DFT results

4H-silicon carbide, gold replacing silicon, 4H polytype, charge -3, on the Si site with 4 C at 1.89 to 1.90 Å, atom: C with 3 Si at 1.80 Å and 1 Au at 2.18 Å, 2.2 Å from the defect
functional: PBEsol ΔSCF on r²SCAN geometries
remark: such values missed their lab check
C 1s BE shift referenced to the same crystallographic site in the pristine host: -2.06 eV
C 1s XPS chemical shift vs. the mean of all carbon sites in the defect-free crystal: -2.08 eV

a shorted capacitor of polar (Pca21) Hf0.5Zr0.5O2 (111) between Pt(111) electrodes, 6 cation planes thick, ordered alloy, fcc Pt strained to fit the film, abrupt single-domain model, polarization counted from cubic fluorite, with 1/2 N added for each outermost cation at its top interface, polarized away from the top interface, planes counted from the interface that the polarization points away from
functional: r²SCAN+rVV10
remark: not checked against measurements; an electrode reconstructed
out-of-plane polar cation–anion displacement in cation layer 1: 0.14 angstrom
out-of-plane polar cation–anion displacement in cation layer 2: 0.14 angstrom
out-of-plane polar cation–anion displacement in cation layer 3: 0.15 angstrom
out-of-plane polar cation–anion displacement in cation layer 4: 0.15 angstrom
out-of-plane polar cation–anion displacement in cation layer 5: 0.14 angstrom
out-of-plane polar cation–anion displacement in cation layer 6: 0.20 angstrom

interstitial O in amorphous In-Ga-Zn oxide (In:Ga:Zn = 2:1:2), at a site where it rests at charge 0 as a peroxide ion, with O bonded to Ga at 2.12 Å, In at 2.23 Å, and O bonded to Ga at 1.94 Å, Zn at 1.97 Å, Fermi level at the conduction band minimum, against ½O2
functional: DFT (r2SCAN)
remark: a learned potential made the glass; not checked against measurements, and a related check on crystals missed; a single hole may be bound too weakly; one site in one model; includes a lasting rearrangement of the glass
defect formation energy E^f[X^q] for q = -1: 0.22 eV

alpha-Al2O3 (R-3c), C on O's site next to Y on Al's site, charge -1, spin 1/2, about C1 symmetry, nucleus: O with 4 Al at 1.85 to 1.96 Å, 2.65 Å from the atom with the most spin
functional: hybrid DFT (HSE06)
p-orbital spin population in the atom's PAW sphere: 0.019 electrons

Rh(CH2CHCH2)(CO)2* on Al/Rh-terminated RhAl(110) precovered with 4.0 C2H5/nm², cell cross-section 1.01 nm^2
functional: rev-vdW-DF2
remark: the layer rearranges into a higher form than its reference, and a lower one may exist
smallest bond length between Rh of the adsorbate and Al of the surface: 2.51 angstrom
minimum Rh(ads)-Rh(surf) bond distance: 2.81 angstrom
smallest bond length between C of the adsorbate and Rh of the surface: 1.97 angstrom
maximum Rh-C bond length within the adsorbate: 2.22 angstrom
d_max(C-C) within the adsorbate: 1.41 angstrom
maximum C-O bond length within the adsorbate: 1.19 angstrom

interstitial H near the interface of nitrided SiO2 on Si(110), interface 1, 0.5 Å deep in a-SiO2, charge +1 with 1 N neighbours, charge -1 with 1 Si neighbours, Fermi energy at the silicon valence-band top, H2-molecule reservoir
functional: DFT (r2SCAN)
remark: one site in one model; not checked against measurements
E^f (q = +1): -0.07 eV
E^f (q = -1): 1.89 eV

amorphous HfO2/monolayer WSe2 stack, O atom (bonded to 2 Hf at 1.94 to 1.97 Å with an angle of 110°; 3.3 Å from the defect's centre; 1.3 Å into the amorphous HfO2 from the interface) at an O vacancy (charge 0; 4.2 Å into the amorphous HfO2 from the interface) in a stack
functional: PBEsol ΔSCF on HSE06+D3(BJ) geometries
remark: atoms' shifts narrowly missed their lab check; one small model of the interface
ΔBE(O 1s) vs. the interior mean of defect-free amorphous HfO2: -1.27 eV
initial-state contribution to the O 1s core-level shift relative to the mean line position inside defect-free amorphous HfO2: -1.10 eV
O 1s final-state shift, referenced to the mean peak position in the interior of the pristine amorphous HfO2: -0.17 eV

amorphous InGaZnO4 with 6.9 OH per nm², band of the bend of OH bonded to Ga and In (mixed with the bend of OH bonded to two Zn; the 4th highest in wavenumber of 4 such; 2 modes per cell) at the reacting site before the step O-SiH2(NEt2)* + H2O → O-SiH2(OH)* + HNEt2 (earlier: SiH2(NEt2)2 binds at O-H and loses NEt2 as HNEt2), 1.2 nm² cell
functional: rev-vdW-DF2
remark: such values missed their lab check in r2SCAN+rVV10; one small patch, and a learned potential made the glass
intensity-weighted band centre (harmonic): 759 cm^-1

CH3CH2OH* → CH2CH2OH* + H* on Mo(110) precovered with 2.7 CH2CHCH2/nm², cell cross-section 1.12 nm^2
functional: optB88-vdW//rev-vdW-DF2
remark: the same calculation in rev-vdW-DF2 missed its lab check on clean surfaces' barriers
forward barrier E_a,fwd, referenced to the adsorbed reactant: 0.77 eV
E_a,rev (from separately adsorbed products): 1.05 eV
difference in gas-referenced transition-state energy between the covered and clean surfaces (covered − clean): 0.25 eV

SiH2Cl on silicon-terminated CoSi2(111) with a pre-existing N,N′-diisopropylacetamidinate (iPr-amd) coverage of 1.3 per nm², 1.49 nm² cell, iPr-amd: N,N'-diisopropylacetamidinate
functional: rev-vdW-DF2
smallest bond length between Si of the adsorbate and Co of the surface: 2.29 angstrom
minimum Si(ads)-Si(surf) bond distance: 2.72 angstrom
Si–H bond length in the adsorbate: 1.50 angstrom
Si–Cl bond length in the adsorbate: 2.17 angstrom

amorphous Nb2O5, reaction Nb-O + CH3OH → Nb-OCH3 + H-O of one molecule with one Nb-O bond, at one 2.15 Å bond picked as typical, with the attacked Nb bonded to 6 O, and the leaving O to 3 Nb at angles of 118° and 131° to the bond
functional: PBE0-D3(BJ) on r²SCAN+rVV10 geometries
remark: a learned potential made the glass; the attacked bond doesn't fully break
calculated HOMO–LUMO gap of the transition-state cell at Γ: 4.54 eV
calculated band gap E_g of the simulation cell (Γ point, product): 4.77 eV

a-InGaZnO (In:Ga:Zn = 3:2:1), O atom (neighbours Zn at 1.99 Å (which has 4 O), In at 2.16 Å (5 O), In at 2.17 Å (6 O), In at 2.46 Å (3 O); 2.4 Å from the defect) at an O vacancy (charge 0; the missing O was bonded to 3 In and 1 Ga; nearest metals In at 1.4 Å, Ga at 2.1 Å, In at 2.3 Å, In at 2.6 Å and Zn at 3.3 Å), 1 eV smearing, energy calibration from the experimental ZnO peak position
functional: r²SCAN with half a core hole
remark: not checked against measurements; a learned potential made the glass; it may ionize in a larger cell
oxygen K-edge photoabsorption cross section at peak 1 of 2: 1.33 Mb
absolute height of the 2nd of 2 peaks in the oxygen K-edge absorption spectrum: 0.71 Mb